Computed values

* ScSbSe3, two-dimensional (2D) nanosheet, +0.8% biaxial strain in its plane: DFT (LDA) (remark: doubtful) electron affinity (EA) 5.4 eV
* AmOBr, two-dimensional (2D) nanosheet, +0.75% biaxial strain in its plane: hybrid DFT (HSE06) (remark: doubtful) electron affinity (EA) 4.4 eV
* Sn3S4Se2, two-dimensional (2D) nanosheet, +1.5% biaxial strain in its plane: DFT (PBEsol) electron affinity (EA) 5.3 eV
* PtSeTe, two-dimensional (2D) nanosheet: DFT (r2SCAN) electron affinity (EA) 4.9 eV
* Pb2SeTe, two-dimensional (2D) nanosheet: vdW-DF3-opt2 (remark: doubtful) electron affinity (EA) 3.7 eV
* HfO2, two-dimensional (2D) nanosheet: HSE06@PBE electron affinity (EA) 2.3 eV
* InGaSSe, two-dimensional (2D) nanosheet, +1.5% biaxial strain in its plane: DFT (PBEsol) electron affinity (EA) 3.7 eV
* Ge2SeTe, two-dimensional (2D) nanosheet: HSE12s (remark: doubtful) electron affinity (EA) 3.4 eV